Calculated properties

Formula  Symmetry  Case  Functional  Remark  Result
ordered In$_{0.5}$Al$_{0.5}$P  P-4m2  F on the P site (FP)  r²SCAN  -  distance from the F atom to its nearest neighbour, Al (charge -2) 1.71 Å; displacement of the F atom from the lattice site (charge -2) 1.13 Å
ordered Ga$_{0.5}$Al$_{0.5}$Sb  P-4m2  F on the Sb site (FSb), alloy with an ordered atomic arrangement  HSE  this charge state isn't settled  distance from the F atom to its nearest neighbour, Al (charge 0) 1.88 Å; displacement of the F atom from the lattice site (charge 0) 1.43 Å; distance from the F atom to its nearest neighbour, Al (charge -2) 1.78 Å; displacement of the F atom from the lattice site (charge -2) 1.39 Å